{"compound": "Ag2GaBSSe3", "space_group": "P1", "system": "-1% biaxial strain in the (001) plane", "method": "DFT (PBEsol)", "energy relative to the unstrained cell [meV/atom]": 0.925, "mean in-plane stress, positive in tension [GPa]": -0.732}
{"compound": "SnZnSe2", "space_group": "No. 160", "system": "at 1 GPa", "method": "HSE06+D3(BJ)", "calculated band gap [eV]": 0.69}
{"compound": "Fe8Co3Ni", "space_group": "C2/m", "method": "DFT (PBEsol)", "remark": "doubtful: the cell and its end members may not have kept one structure", "energy of mixing from Fe2Co and Fe2Ni in the I4/mmm structure [meV/atom]": 3.272}
{"compound": "BaZrSb2O8", "space_group": "No. 164", "method": "DFT (r2SCAN)", "remark": "without LO-TO splitting", "highest zone-center phonon frequency [cm-1]": 924}
{"compound": "LiVTe2", "space_group": "No. 194", "system": "-1% biaxial strain in the (0001) plane", "method": "DFT (PBEsol)", "remark": "without LO-TO splitting", "highest zone-center phonon frequency [cm-1]": 353}
{"compound": "Cd2B", "space_group": "No. 164", "method": "PET-OMat-S (machine-learned potential)", "formation energy [eV/atom]": 0.27}
{"compound": "In2Al5As6Sb", "space_group": "No. 160", "system": "-0.75% biaxial strain in the (0001) plane", "method": "MACE-MPA-0+D3(BJ) (machine-learned potential)", "volume [Å³/atom]": 24.6}
{"compound": "AuBiOTe", "space_group": "No. 67", "system": "at 4.5 GPa", "method": "vdW-DF3-opt1", "calculated band gap [eV]": 0.00}
{"compound": "BaCa2S3", "space_group": "No. 71", "method": "HSEsol", "calculated band gap [eV]": 2.76}
{"compound": "Cu6InSn", "space_group": "No. 225", "system": "on the lattice of Ag6InSn", "method": "DFT (PBEsol)", "density of states within about 0.2 eV of the Fermi level [states/eV per atom]": 0.369}
{"compound": "Zr3Al", "space_group": "Pmmn", "system": "on the lattice of Zr3Sn", "method": "DFT (PBEsol)", "electron-phonon coupling constant λ": 0.664, "electrons' mean free path at 300 K [nm]": 1.852}
{"compound": "GaAl2P2Sb", "space_group": "No. 119", "system": "-1.2% uniaxial strain along [001]", "method": "PBEsol on HSE06 bands with spin–orbit coupling", "electron mobility at 300 K (mean over directions) [cm²/(V s)]": 352.8, "electron mobility at 300 K (along the stress) [cm²/(V s)]": 73.97, "electron mobility at 300 K (across the stress, on average) [cm²/(V s)]": 492.2, "hole mobility at 300 K (mean over directions) [cm²/(V s)]": 577.6, "hole mobility at 300 K (along the stress) [cm²/(V s)]": 335.7, "hole mobility at 300 K (across the stress, on average) [cm²/(V s)]": 698.6}